{"formula": "tetragonal Ta₂BaO₅F₂", "sg": "I4/mmm, No. 139", "xc": "r2SCAN+rVV10", "mean atomic volume [Å³/atom]": 12.9}
{"formula": "rock-salt protactinium monocarbide", "xc": "r²SCAN", "E_form [eV per atom]": -0.57}
{"formula": "tetragonal CuCs₂F₅", "sg": "I4/mmm, No. 139", "xc": "PBE", "mean atomic volume [Å³/atom]": 22.5}
{"formula": "Heusler PbPd₂U", "xc": "r²SCAN", "E_form [eV per atom]": -0.44}
{"formula": "Na6Si2O7", "sg": "P1", "xc": "a learned potential, on a structure that the potential relaxed and DFT didn't", "V_MLIP (MLIP-relaxed geometry, not DFT-relaxed) [Å³/atom]": 13.29, "MLIP formation energy (MLIP-relaxed structure, no DFT relaxation) [eV per atom]": -2.447, "MLIP energy above competing phases (MLIP-relaxed structure, no DFT relaxation) [meV/atom]": 52, "experiment": "Na6Si2O7 (phase not stated): formation enthalpy = -3583 kJ/mol, or -2.4755 eV/atom (298 K)"}
{"formula": "monoclinic C₃NI", "sg": "P2₁/m, No. 11", "xc": "r2SCAN+D4", "total magnetic moment per atom [Bohr magnetons per atom]": 0.00}
{"formula": "trigonal Bi₄Te₃Se₃", "sg": "P-3m1, No. 164", "xc": "r2SCAN+rVV10", "total magnetic moment per atom [Bohr magnetons per atom]": 0.00}
{"formula": "monoclinic YCF", "sg": "C2/m, No. 12", "xc": "r2SCAN+rVV10", "mean atomic volume [Å³/atom]": 13.9}
{"formula": "NbO", "sg": "Pm-3m", "xc": "r²SCAN", "V_avg (vs. Li, lower cutoff 0.05 V) [V]": 0.75, "lithium storage capacity with a lower cutoff voltage of 0.05 V [mAh/g]": 492, "relative volume change upon reaction with lithium down to 0.05 V [%]": 67}
{"formula": "Mn2AsBr", "sg": "R-3m", "xc": "r2SCAN+U+rVV10", "calculated band-gap energy [eV]": 1.05}
{"formula": "C15 ytterbium dialuminide", "xc": "r²SCAN", "E_form [eV per atom]": -0.49}
{"formula": "monoclinic FePb₂NaO₆", "sg": "Pm, No. 6", "xc": "r2SCAN+U", "D_calc [g/cc]": 7.25, "decomposition energy (negative if stable) [meV/atom]": 56}
{"formula": "tetragonal MnBa₂O₄", "sg": "I4/mmm, No. 139", "xc": "HSE06", "lowering of the HSE06 energy gap when all spins are set parallel [eV]": 1.32, "E_g (HSE06, FM) [eV]": 0.48}
{"formula": "orthorhombic Rb₂O₇Cl", "sg": "Imm2, No. 44", "xc": "r²SCAN", "mean atomic volume [Å³/atom]": 16.7}
{"formula": "tetragonal BaZnO₄H₄", "sg": "P4bm, No. 100", "xc": "r2SCAN+rVV10", "mean atomic volume [Å³/atom]": 11.1}
{"formula": "triclinic EuB₈O₇N₄", "sg": "P1, No. 1", "xc": "r²SCAN", "shear modulus [GPa]": 43, "Young's modulus of elasticity [GPa]": 109}